Calculated properties

According to WC, BaSrCa4F12 (C2/m, #12) (remark: doubtful: it includes the strain energy of another functional's geometry) has a mixing energy relative to BaCa2F6 and SrCa2F6 in the Immm structure of 2.032 meV/atom.